Simulation summary

Ta32Se5S8 (C2/m, No. 12) | r2SCAN+rVV10 | cell volume per atom: 18 A^3/atom
ZrBe2 (I4_1/amd, No. 141) | r2SCAN meta-GGA | cell volume per atom: 14 A^3/atom